Computed values

| compound | space group | expt. | functional | result |
|---|---|---|---|---|
| monoclinic ordered Cs0.5Li0.5VSi2O6 | No. 12 | - | r2SCAN+U | largest atomic moment 1.45 μB; magnetisation 0.00 T; lead of parallel spins over the best other order -24 meV per magnetic atom |
| orthorhombic zinc selenite (ZnSeO3) | No. 62 | ZnSeO3 (α): density = 3.94 g/cm³ | r2SCAN+D4 | density 5.65 g/cm³; energy above competing phases 29 meV/atom |